{"compound": "Ba5(BO3)3Cl", "space_group": "C2221", "system": "(021) surface", "method": "r2SCAN meta-GGA", "surface energy [J/m2]": 0.7}
{"compound": "LuNiSi2 (131) surface", "space_group": "Cmcm, No. 63", "system": "spin polarization neglected", "method": "r2SCAN meta-GGA", "surface energy [J/m2]": 1.5}
{"compound": "Bi8In3Nb4MoO28 (1-12) surface", "space_group": "P1, No. 1", "method": "r2SCAN meta-GGA", "remark": "may be polar", "surface energy [J/m2]": 0.8}
{"compound": "Sc3AsTe3", "space_group": "P21/m", "system": "(001) surface", "method": "r²SCAN+rVV10", "surface energy [J/m2]": 0.4}